compound, case, method, remark, transition-state energy relative to the separately adsorbed reactants [eV]
NH3* + I* → NH2* + HI* on Mo/Si-terminated tetragonal MoSi2(110), -, rev-vdW-DF2, this method missed its lab check, 1.69
reaction Mo(C6H6)2* + O* → Mo(C6H6)* + cyclo[CH(O)CHCHCHCHCH]* on Mo(110) precovered with 4.6 O per nm², supercell area of 1.75 nm², RPBE//rev-vdW-DF2, "the path may rise further; only an estimate, as no saddle converged", 1.36
"conversion of surface-bound cyclo[CH2CH2CHCHCH2CHCHCH] to cyclo[CCH2CH2CHCHCHCH2CH] by O adatoms, with OH* as co-product, on Ir(100)", -, RPBE//rev-vdW-DF2, -, 0.76
the reaction Rh(EtCp)* + O* → Rh* + cyclo[C(CH2CH3)CH(O)CHCHCH]* on Rh(100), -, r2SCAN+rVV10//rev-vdW-DF2, "the same calculation in rev-vdW-DF2 missed its lab check; the saddle is only one stage's, and another may be higher; DFT didn't follow the whole path", 1.96
bimolecular surface reaction of WCl5 and Si(CH3)3 adsorbates to WCl4 and SiCl(CH3)3 adsorbates on the (110) face of tungsten, -, optB88-vdW//rev-vdW-DF2, "the same calculation in rev-vdW-DF2 missed its lab check; only an estimate, as no saddle converged", 2.26
reaction Ni(Me-amd)2* + H* → Ni(Me-amd)* + HMe-amd* on Al/Ni-terminated NiAl(110) precovered with 11.0 H per nm², "1.64 nm² cell, HMe-amd: N,N'-dimethylacetamidine, Me-amd: N,N'-dimethylacetamidinate", rev-vdW-DF2, "this method missed its lab check on clean surfaces' barriers; the barrier may be far too high, as the path may not begin at the reactant's lowest pose; the surface itself rearranges; the layer rearranges into a higher form than its reference, and a lower one may exist; the path's real top is probably higher; the barrier may be too low, as DFT didn't follow the whole path; a lower path may have been missed; only an estimate, as no saddle converged", 2.41
reaction Pt(CH3)3(Cp)* + O* → Pt(CH2)(CH3)2(Cp)* + OH* on Pt(111), -, optB88-vdW//rev-vdW-DF2, the same calculation in rev-vdW-DF2 missed its lab check, 1.22
reaction Cu(iPr-amd)* + H* → Cu* + HiPr-amd* on Al/Cu-terminated θ-CuAl2(101), "HiPr-amd: N,N'-diisopropylacetamidine, iPr-amd: N,N'-diisopropylacetamidinate", RPBE//rev-vdW-DF2, -, 1.25
NH3* + I* → NH2* + HI* step on Al-terminated ZrAl3(110) with the D0₂₃ structure, -, r2SCAN+rVV10//rev-vdW-DF2, the same calculation in rev-vdW-DF2 missed its lab check, 2.10
the reaction Ru(EtCp)(dmpd)* + O* → Ru(CH3C(CH)CHC(CH2)CH3)(EtCp)* + OH* on Ru(10-15) precovered with 5.9 O per nm², "1.69 nm² cell, dmpd: 2,4-dimethylpentadienyl", optB88-vdW//rev-vdW-DF2, "the same calculation in rev-vdW-DF2 missed its lab check on clean surfaces' barriers; the layer rearranges into a higher form than its reference, and a lower one may exist; the barrier may be far too high, as the path may not begin at the reactant's lowest pose; the search may have missed a lower arrangement of the layer", 2.25
reaction NH* + O* → OH* + N* on Si/Ti-terminated C54-TiSi2(131) (axes a < b < c), -, rev-vdW-DF2, this method missed its lab check, 1.95
the reaction Me-amd* + H2O2* → HMe-amd* + OOH* on Co(0001), "HMe-amd: N,N'-dimethylacetamidine, Me-amd: N,N'-dimethylacetamidinate", optB88-vdW//rev-vdW-DF2, the same calculation in rev-vdW-DF2 missed its lab check; a reactant or product has no intact minimum, 0.10